Simulation summary

At the optB88-vdW on rev-vdW-DF2 geometries level, an ordered monolayer of the sulfonic acid C18H38O3S (R-SO3H → RSO3* + H*, R = octadecyl, H* on a surface anion) on pristine α-Al2O3(0001) (2.56 molecules per nm², 1 per cell) (remark: this kind of calculation missed its lab check; such changes were mostly too negative) shows a work function change upon coating (vacuum level shift, no band bending) of -0.27 eV. At the optB88-vdW on rev-vdW-DF2 geometries level, an ordered monolayer of the carboxylic acid C5H10O2 (R-COOH → RCOO* + ½ H2, R = butyl) on clean copper (100) surface (4.51 molecules per nm², 2 per cell) (remark: this kind of calculation missed its lab check; such changes were mostly too negative; noisy by about 0.05 eV) shows a Φ_coated − Φ_uncoated of -0.95 eV. At the rev-vdW-DF2 level, an ordered monolayer of the alkene C8H8 (Ge-H* + R-CH=CH2 → Ge-CH2CH2R*, R = phenyl) on Ge(100)-(2×1):H with one H per dimer Ge (3.13 molecules per nm², 2 per cell) (remark: this kind of calculation missed its lab check; such changes were mostly too negative) shows a work function change upon coating (vacuum level shift, no band bending) of -0.51 eV. At the BEEF-vdW on rev-vdW-DF2 geometries level, an ordered monolayer of the alkyne C6H10 (R-C≡CH → RCC* + ½ H2, R = butyl) on clean tungsten (110) surface (3.54 molecules per nm², 1 per cell) (remark: this kind of calculation missed its lab check; such changes were mostly too negative) shows a Φ_coated − Φ_uncoated of -1.01 eV. According to r²SCAN+rVV10 on rev-vdW-DF2 geometries, an ordered monolayer of the phosphonic acid C6H6F9O3P (R-PO(OH)2 → RPO3H* + H*, R = 1H,1H,2H,2H-perfluorohexyl, H* on a surface anion) on clean (111) facet of Cu2O (3.23 molecules per nm², 1 per cell) (remark: this kind of calculation missed its lab check; such changes were mostly too negative; a non-stoichiometric surface may be more stable; includes a rearrangement of the surface) has a work function change upon coating (vacuum level shift, no band bending) of 0.62 eV. At the r²SCAN+rVV10 on rev-vdW-DF2 geometries level, an ordered monolayer of the amine C8H19N (R-NH2 → RNH2*, R = octyl) on bare monoclinic HfO2(001) (2.53 molecules per nm², 2 per cell) (remark: this kind of calculation missed its lab check; such changes were mostly too negative; includes a rearrangement of the surface) shows a work function change upon coating (vacuum level shift, no band bending) of -1.82 eV. According to r²SCAN+rVV10 on rev-vdW-DF2 geometries, an ordered monolayer of the thiol C12H10S (R-SH → RS* + ½ H2, R = biphenyl-4-yl) on clean gold (111) surface (3.92 molecules per nm², 2 per cell) (remark: this kind of calculation missed its lab check; without the metal adatoms that real thiolates bind; such changes were mostly too negative; without the herringbone reconstruction) has a Φ_coated − Φ_uncoated of -1.28 eV. According to optB88-vdW on rev-vdW-DF2 geometries, an ordered monolayer of the thiol C18H38S (R-SH → RS* + ½ H2, R = octadecyl) on clean rhodium (111) surface (4.6 molecules per nm², 2 per cell) (remark: this kind of calculation missed its lab check; such changes were mostly too negative; noisy by about 0.05 eV) has a Φ_coated − Φ_uncoated of -1.67 eV. According to rev-vdW-DF2, an ordered monolayer of the sulfonic acid C18H38O3S (R-SO3H → RSO3* + ½ H2, R = octadecyl) on clean ruthenium (0001) surface (3.97 molecules per nm², 1 per cell) (remark: this kind of calculation missed its lab check; such changes were mostly too negative) has a Φ_coated − Φ_uncoated of -2.90 eV. At the BEEF-vdW on rev-vdW-DF2 geometries level, an ordered monolayer of the thiol C18H38S (R-SH → RS* + ½ H2, R = octadecyl) on clean iridium (111) surface (5.24 molecules per nm², 1 per cell) (remark: this kind of calculation missed its lab check; such changes were mostly too negative) shows a Φ_coated − Φ_uncoated of -2.16 eV. At the optB88-vdW on rev-vdW-DF2 geometries level, an ordered monolayer of the aminosilane C6H17NSi (O-H* + R-SiMe2(NMe2) → O-SiMe2R* + HNMe2, R = ethyl) on hydroxylated α-quartz SiO2(0001) (9.7 geminal silanols/nm²) (1.95 molecules per nm², 2 per cell) (remark: this kind of calculation missed its lab check; such changes were mostly too negative) shows a work function change upon coating (vacuum level shift, no band bending) of -0.97 eV. According to optB88-vdW on rev-vdW-DF2 geometries, an ordered monolayer of the sulfonic acid C8H18O3S (R-SO3H → RSO3* + H*, R = octyl, H* on a surface anion) on clean monoclinic WO3(001) (1.84 molecules per nm², 1 per cell) (remark: this kind of calculation missed its lab check; such changes were mostly too negative; protons moved, so the layer isn't quite the equation's product) has a work function change upon coating (vacuum level shift, no band bending) of -0.75 eV.